Crystal; Symmetry; Functional; Calculated energy gap [eV]; observed
BaBi2O4; #166; HSE06+D3; 3.14; -
AlAsCaO4; #37; hybrid DFT (HSE06); 4.61; -
Fe2SnTa2Te; #115; r2SCAN+rVV10; 0.92; -
CsH4O5Sb; #2; hybrid DFT (HSE06); 5.40; -
chalcopyrite AlCuS2; -; DD-r2SCANH with spin-orbit coupling; 3.48; band gap = 3.5 eV (chalcopyrite, direct)
Fe2O4Pb; #40; r2SCAN+U; 3.04; -
GeSiTe3; #148; hybrid DFT (HSE06); 1.69; -
ordered Cd0.5Zn0.5Te0.5Se0.5; #160; DFT (r2SCAN); 1.17; -